We ran r²SCAN on NbV3Mo2 in P4/mmm and found that its main component Vzz of the EFG tensor at Nb is -3.24 ×10²¹ V/m², its niobium electric field gradient (EFG) asymmetry parameter is 0.00, its abs(CQ) for Nb is 25.1 MHz, its highest ν_NQR(Nb) is 4.18 MHz, its main component Vzz of the EFG tensor at Mo is 0.52 ×10²¹ V/m² and its molybdenum electric field gradient (EFG) asymmetry parameter is 0.00. We ran r²SCAN on Sc6NS5 in C2/m and found that its main component Vzz of the EFG tensor at N is 0.13 ×10²¹ V/m², its nitrogen electric field gradient (EFG) asymmetry parameter is 0.31, its abs(CQ) for N is 0.065 MHz and its highest ν_NQR(N) is 0.054 MHz. We ran r²SCAN on Mg3Ti2VN6 in P-1 and found that its main component Vzz of the EFG tensor at V is -3.88 ×10²¹ V/m², its vanadium electric field gradient (EFG) asymmetry parameter is 0.43, its abs(CQ) for V is 4.87 MHz and its highest ν_NQR(V) is 1.03 MHz. When BeSnF4 in P21/m is calculated with r²SCAN+rVV10, the main component Vzz of the EFG tensor at Be is 0.112 ×10²¹ V/m², the beryllium electric field gradient (EFG) asymmetry parameter is 0.10, the abs(CQ) for Be is 0.144 MHz, the highest ν_NQR(Be) is 0.072 MHz, the main component Vzz of the EFG tensor at Sn is -17.7 ×10²¹ V/m² and the tin electric field gradient (EFG) asymmetry parameter is 0.12.